Computed values

| compound | symmetry | system | method | remark | result |
|---|---|---|---|---|---|
| ZrTeS₄ | P2/m | isolated sheet, 2 monolayers | r²SCAN+rVV10 | doubtful | direction-averaged hole mass mh (harmonic mean) 0.179 m₀ |
| K₂TeI₄ | I4/mmm | - | AM05 | - | direction-averaged hole mass mh (harmonic mean) 3.490 m₀ |
| Ag₄Si₂SeSTe₄ | Cm | - | DFT (r2SCAN) | - | direction-averaged hole mass mh (harmonic mean) 0.640 m₀; energy of mixing ΔE_mix (reference states: Ag₂SiSeTe₂ and Ag₂SiSTe₂, both in space group Cmc21) 0.640 meV atom⁻¹ |
| HgAlSCl | P3m1 | - | DFT (r2SCAN) | doubtful: it relaxed to a cell whose proportions differ from the given one's by over 8% | direction-averaged hole mass mh (harmonic mean) 0.650 m₀ |
| HfMoO₅ | Pm | - | SCAN | doubtful | direction-averaged hole mass mh (harmonic mean) 2.741 m₀ |
| AcLaTl2Te3Se | Pm | - | DFT-PBEsol | - | direction-averaged hole mass mh (harmonic mean) 0.265 m₀; arithmetic mean of the Voigt and Reuss shear moduli 16.82 GPa; Young's modulus E in the Hill approximation 42.61 GPa; max. Γ phonon freq. (computed cell) 133.3 1/cm; energy of mixing ΔE_mix (reference states: AcLaTl₂Se₄ and AcLaTl₂Te₄, both in space group P2/m) 8.265 meV atom⁻¹; Poisson's ratio from the Hill-averaged bulk and shear moduli 0.266 |
| TiBr2 | Cm | - | rev-vdW-DF2 | doubtful: it relaxed to a cell whose proportions differ from the given one's by over 8% | direction-averaged hole mass mh (harmonic mean) 0.918 m₀ |
| CdHgMg4S4Se2 | Pm | - | DFT (r2SCAN) | - | direction-averaged hole mass mh (harmonic mean) 0.423 m₀; arithmetic mean of the Voigt and Reuss shear moduli 17.87 GPa; Young's modulus E in the Hill approximation 48.46 GPa; energy of mixing ΔE_mix (reference states: HgMg₂S₂Se and CdMg₂S₂Se, both in space group R3m) 0.072 meV atom⁻¹; Poisson's ratio from the Hill-averaged bulk and shear moduli 0.356; polycrystalline longitudinal sound velocity 4.525 km/s |